W(110)–amorphous HfO2–W(110) junction with O added at an areal density of 6.2 nm⁻², O atom (bonded to 2 W at 2.14 to 2.15 Å and 2 Hf at 2.26 to 2.40 Å; 3.1 Å from the defect's centre; 1.5 Å into the amorphous HfO2 from the electrode's outer plane) at N on O's site (1.3 Å outside the electrode's outer plane) in a stack; PBEsol ΔSCF on r2SCAN geometries (remark: atoms' shifts narrowly missed their lab check; one small model of the interface; the stack has a lower, rebuilt form; the shift's zero is unsure by a few tenths of an eV); core-level O 1s binding-energy shift (relative to the mean line 3 to 5.5 Å from the metal in the amorphous HfO2 without the defect): -0.18 eV; initial-state part of the O 1s shift (relative to the mean line 3 to 5.5 Å from the metal in the amorphous HfO2 without the defect): 0.64 eV; final-state (screening) part of the O 1s shift (relative to the mean line 3 to 5.5 Å from the metal in the amorphous HfO2 without the defect): -0.82 eV
monoclinic HfO2 (P21/c), Sn on Hf's site next to interstitial Li, net spin 0 μB at charge +1 and 1 μB at charge 0; r2SCAN (remark: one charge is never the lowest (negative U); such values missed their lab check); relaxation energy (charge +1, from the geometry of charge 0): 1.27 eV; Huang Rhys factor (charge +1, from the geometry of charge 0): 25; effective phonon energy (charge +1, along the +1/0 configuration coordinate): 46 meV; effective phonon energy (charge 0, along the +1/0 configuration coordinate): 39 meV
c-BN, complex formed by a substitutional magnesium impurity at the boron site and a vacancy on the nitrogen sublattice, charge -2, atom: B with 1 N at 1.55 Å, 2 B at 1.86 to 1.87 Å and 1 Mg at 2.03 Å, 1.0 Å from the defect; r2SCAN ΔSCF (remark: such values missed their lab check, which had only other elements; the ground state's spin is unsure); core-level B 1s binding-energy shift (relative to the perfect crystal): -2.98 eV; initial-state part of the B 1s shift (relative to the perfect crystal): -1.92 eV; final-state (screening) part of the B 1s shift (relative to the perfect crystal): -1.06 eV
short-circuited TiN(111)/Al0.67Sc0.33N(0001)/TiN(111) capacitor with a wurtzite film and Ti-terminated electrodes, 8 cation planes thick, ordered alloy with zigzag chains of the rarer cation, rock-salt TiN strained to fit the film, single domain, with Ga in place of all the outermost cations at its top interface, polarized toward the top interface, at the interface that the polarization points away from; r2SCAN+rVV10 (remark: not checked against measurements; the electrode is strained by up to 5.6%; an interface reacted); areal density of contacts from the film's N to the electrode's Ti: 25.3 per nm²; shortest length of contacts from the film's N to the electrode's Ti: 2.25 Å; mean length of contacts from the film's N to the electrode's Ti: 2.31 Å; areal density of contacts from the film's Al to the electrode's Ti: 14.5 per nm²; shortest length of contacts from the film's Al to the electrode's Ti: 2.62 Å; mean length of contacts from the film's Al to the electrode's Ti: 2.86 Å
hydroxylated (0001) surface of α-Al2O3 with a bridging OH density of 15.3 nm⁻², reaction O-H* + Ir(acac)3 → O-Ir(acac)2* + Hacac (first ligand exchange), lateral cell area of 1.37 nm²; HSE06-D3(BJ)//r2SCAN+rVV10 (remark: not checked against measurements; a bond of the adsorbed molecule has already changed; a structure isn't fully relaxed); adsorption energy before reaction (negative if bound): -1.20 eV
α-quartz SiO2 (P3221), Mg on Si's site next to a vacancy of O, net spin 1 μB at charge -1 and 0 μB at charge -2, in a metastable form at charge -2; HSE06; mass-weighted displacement ΔQ between the charge states (-1/-2): 2.98 amu^½ Å; largest displacement of an atom between the charge states (-1/-2): 0.36 Å
gaseous CrO2Et2, name: diethyldioxochromium; G0W0@ωB97X-D3(BJ)//ωB97X-D3(BJ) (remark: not checked against measurements); binding energy of occupied level 13 (counted from the highest, with levels of like energy grouped): 14.8 eV; binding energy of occupied level 14 (counted from the highest, with levels of like energy grouped): 14.8 eV; binding energy of occupied level 15 (counted from the highest, with levels of like energy grouped): 15.9 eV; binding energy of occupied level 16 (counted from the highest, with levels of like energy grouped): 20.5 eV; binding energy of occupied level 17 (counted from the highest, with levels of like energy grouped): 24.3 eV; binding energy of occupied level 18 (counted from the highest, with levels of like energy grouped): 28.0 eV
A-La2O3, complex formed by a substitutional zirconium impurity at the lanthanum site and interstitial oxygen, charge +2, spin 1/2, about C1 symmetry, nucleus: O with 1 O at 1.33 Å, 1 Zr at 2.33 Å and 3 La at 2.57 to 2.97 Å, part of the defect and with the most spin; PBEsol on HSE06 geometries; isotropic ¹⁷O hyperfine coupling a: -22.1 MHz; axial ¹⁷O hyperfine coupling b (A∥ = a + 2b): -68.2 MHz; net spin on the atom (in its Voronoi cell): 0.381 electrons
tetragonal Ti2CN (I4_1/amd, tetragonal), vacancy-mediated migration of magnesium, ordered alloy, substitutional on the Ti site, paired with a Ti vacancy; optB86b-vdW on r2SCAN geometries (remark: not checked against measurements; activation energies built on it missed their lab check); migration barrier (in all three dimensions): 4.38 eV; top of the highest hop in which the guest moves (above the lowest guest-vacancy pair): 3.38 eV
non-crystalline In-Ga oxide of metal composition In:Ga = 2:1, In atom (bonded to 5 O; 2.32 Å from the defect) at an O vacancy (charge +2; the missing O was bonded to 4 In; nearest metals In at 2.3 Å, In at 2.3 Å, In at 2.5 Å, In at 2.7 Å and Ga at 3.8 Å); r2SCAN (remark: such values missed their lab check, which had only other elements; a learned potential made the glass); quadrupole coupling C_Q of ¹¹⁵In: -219 MHz; field-gradient asymmetry η: 0.33
CH3OH(ads) → CH2OH(ads) + H(ads) on Ru(10-15) with 1.2 nm⁻² of preadsorbed 2,3-dimethylbutadiene, 1.69 nm² cell, dmbd: 2,3-dimethylbutadiene; optB88-vdW//rev-vdW-DF2 (remark: the same calculation in rev-vdW-DF2 missed its lab check on clean surfaces' barriers; any barrier to entering the layer is left out); energy of the transition state relative to the gas-phase reactant: -0.50 eV
diamond cubic Si, substitutional tungsten, charge -1, spin 1/2, about D2d symmetry, nucleus: Si with 3 Si at 2.35 to 2.36 Å and 1 W at 2.41 Å, 2.41 Å from the atom with the most spin, mean of 4 alike; r2SCAN on HSE06 geometries; net spin on the atom (in its Voronoi cell): 0.016 electrons